DFT results

* rock salt caesium iodide: DFT-PBE calculated direct band gap 3.868 eV [experiment: CsI (CsCl type, Pm-3m): band gap 6.1 eV (mostly low-temperature values)]
* hawleyite (cadmium monosulfide): DFT-r2SCAN calculated direct band gap 1.532 eV [experiment: band gap 2.53 eV (zincblende, 300 K, direct)]